Crystal  System  Method  Remark  Result
a-In–Ga–Zn–O with cation ratio In:Ga:Zn = 3:2:1  O atom (bonded to 4 In; 3.17 Å from the defect) at interstitial H (charge -1; as H on metal; nearest metals In at 1.8 Å, In at 2.2 Å, Ga at 3.0 Å, Zn at 3.6 Å and In at 3.7 Å)  HSE06 on r²SCAN geometries  such values missed their lab check; a learned potential made the glass; usually not the lowest form at this charge; includes a lasting rearrangement of the glass  NQCC C_Q for ¹⁷O -3.25 MHz
amorphous GaZnO_x (Ga/Zn = 5/1)  O atom (bonded to 2 Ga and 1 Zn; to 3 Ga and 1 Zn without the defect; 2.87 Å from the defect) at an O vacancy holding two H (charge +2; as one H on metal and a hydroxyl; the missing O was bonded to 3 Ga; nearest metals Ga at 1.6 Å, Ga at 2.6 Å, Ga at 3.0 Å, Ga at 3.3 Å and Ga at 3.3 Å)  r2SCAN  such values missed their lab check; a learned potential made the glass  NQCC C_Q for ¹⁷O 4.66 MHz; EFG asymmetry parameter η 0.28
amorphous In-Ga oxide (In:Ga = 1:1)  O atom (bonded to 3 In and 1 Ga; 3.72 Å from the defect) at an O vacancy holding one H (charge -1; as H on metal; the missing O was bonded to 2 In and 2 Ga; nearest metals Ga at 2.3 Å, In at 2.3 Å, Ga at 2.5 Å, In at 2.7 Å and Ga at 2.8 Å)  r2SCAN  such values missed their lab check; a learned potential made the glass; it may ionize in a larger cell; metals trap two of the electrons, and in HSE06 such forms are almost never as stable as charge +1  NQCC C_Q for ¹⁷O 2.41 MHz; EFG asymmetry parameter η 0.48
a-In–Ga–Zn–O with cation ratio In:Ga:Zn = 2:1:2  O atom (neighbours Zn at 1.86 Å (which has 4 O), Zn at 1.95 Å (4 O), In at 2.02 Å (5 O); 2.81 Å from the defect) at an O vacancy holding one H (charge -1; as H on metal; the missing O was bonded to 1 Ga and 3 Zn; nearest metals Zn at 1.7 Å, Ga at 2.1 Å, Zn at 2.5 Å, Zn at 2.8 Å and In at 2.8 Å)  HSE06 on r²SCAN geometries  such values missed their lab check; a learned potential made the glass; it may ionize in a larger cell; metals trap two of the electrons, and in HSE06 such forms are almost never as stable as charge +1; the sign means little, as η is near 1  NQCC C_Q for ¹⁷O 3.58 MHz; EFG asymmetry parameter η 0.95
amorphous GaZnO_x (Ga/Zn = 1/1)  O atom (bonded to 1 Ga and 2 Zn; 3.12 Å from the defect) at an O vacancy (charge 0; the missing O was bonded to 2 Ga and 1 Zn; nearest metals Ga at 1.4 Å, Zn at 1.9 Å, Ga at 2.0 Å, Ga at 3.3 Å and Ga at 3.4 Å)  HSE06 on r²SCAN geometries  such values missed their lab check; a learned potential made the glass  NQCC C_Q for ¹⁷O -3.43 MHz
a-In–Ga–Zn–O with cation ratio In:Ga:Zn = 1:4:1  O atom (bonded to 2 Ga and 1 Zn; to 1 In, 2 Ga and 1 Zn without the defect; 2.42 Å from the defect) at interstitial H (charge +1; as a hydroxyl; nearest metals Zn at 2.5 Å, Ga at 2.6 Å, In at 2.6 Å, Ga at 2.8 Å and Ga at 2.8 Å)  r2SCAN  such values missed their lab check; a learned potential made the glass; includes a lasting rearrangement of the glass  NQCC C_Q for ¹⁷O 3.18 MHz; EFG asymmetry parameter η 0.26
a-In–Ga–Zn–O with cation ratio In:Ga:Zn = 2:3:1  O atom (bonded to 2 In and 1 Ga at 1.78 to 2.18 Å), non-defective cell, melt-quench realization 5  r2SCAN  such values missed their lab check; a learned potential made the glass  NQCC C_Q for ¹⁷O 5.26 MHz; EFG asymmetry parameter η 0.39
amorphous In-Ga-Zn oxide (In:Ga:Zn = 2:1:1)  O atom (bonded to 1 In, 1 Ga and 1 Zn; 2.47 Å from the defect) at an O vacancy with one H 2.9 Å away (charge -1; as H on metal; the missing O was bonded to 2 In, 1 Ga and 1 Zn; the metals nearest to the vacant site are Ga at 1.6 Å, In at 1.9 Å, Zn at 2.3 Å, In at 2.3 Å and Zn at 3.0 Å)  LAK on r²SCAN geometries  such values missed their lab check; a learned potential made the glass; it may ionize in a larger cell; metals trap two of the electrons, and in HSE06 such forms are almost never as stable as charge +1  NQCC C_Q for ¹⁷O 5.41 MHz
a-In–Ga–Zn–O with cation ratio In:Ga:Zn = 5:1:3  O atom (bonded to 4 In at 2.15 to 2.22 Å), non-defective cell, melt-quench realization 5  r2SCAN  such values missed their lab check; a learned potential made the glass  NQCC C_Q for ¹⁷O 3.43 MHz; EFG asymmetry parameter η 0.67
a-In–Ga–Zn–O with cation ratio In:Ga:Zn = 1:3:6  O atom (bonded to 1 In, 1 Ga and 1 Zn at 1.84 to 2.12 Å) (the higher in coupling of 2 such), non-defective cell, melt-quench realization 5  r2SCAN  such values missed their lab check; a learned potential made the glass  NQCC C_Q for ¹⁷O 5.27 MHz; EFG asymmetry parameter η 0.12
amorphous In-Ga oxide (In:Ga = 1:2)  O atom (bonded to 3 Ga; 2.63 Å from the defect) at interstitial H (charge -1; as a hydroxyl; nearest metals Ga at 2.4 Å, Ga at 2.4 Å, Ga at 2.5 Å, In at 2.6 Å and Ga at 3.1 Å)  HSE06 on r²SCAN geometries  such values missed their lab check; a learned potential made the glass; metals trap two of the electrons, and in HSE06 such forms are almost never as stable as charge +1; includes a lasting rearrangement of the glass  NQCC C_Q for ¹⁷O 5.70 MHz
amorphous InZnO_x (In/Zn = 1/3)  O atom (bonded to 2 In and 1 Zn; 3.79 Å from the defect) at interstitial H (charge -1; as a hydroxyl; nearest metals Zn at 2.5 Å, Zn at 2.6 Å, Zn at 2.7 Å, Zn at 2.7 Å and In at 2.9 Å)  HSE06 on r²SCAN geometries  such values missed their lab check; a learned potential made the glass; it may ionize in a larger cell; metals trap two of the electrons, and in HSE06 such forms are almost never as stable as charge +1; includes a lasting rearrangement of the glass  NQCC C_Q for ¹⁷O 4.93 MHz